Simulation summary

DFT-r2SCAN predicts that a pair made of substitutional fluorine on the oxygen site and substitutional carbon on the oxygen site in bixbyite In$_{2}$O$_{3}$ [Ia$\bar{3}$, cubic] (in the q = -1 charge state) (remark: such values missed their lab check, which had only other elements) has an initial-state chemical shift of the indium 3d binding energy for one atom 1.7 Å from the centre of the defect, referenced to the perfect lattice of -0.52 eV, an initial-state chemical shift of the indium 3d binding energy for one atom 1.9 Å from the centre of the defect, referenced to the perfect lattice of -0.57 eV, an initial-state In 3d core-level binding-energy shift relative to the perfect crystal (single atom 3.1 Å from the defect center, lower value of the 2 inequivalent sites at that distance) of -0.66 eV, an initial-state ΔE$_{B}$(In 3d) w.r.t. perfect crystal (one atom at r = 3.1 Å from defect center, higher-valued of 2 site types at this r) of -0.02 eV, an initial-state In 3d core-level binding-energy shift relative to the perfect crystal (single atom 3.2 Å from the defect center, lower value of the 2 inequivalent sites at that distance) of -0.69 eV and an initial-state ΔE$_{B}$(In 3d) w.r.t. perfect crystal (one atom at r = 3.2 Å from defect center, higher-valued of 2 site types at this r) of 0.03 eV.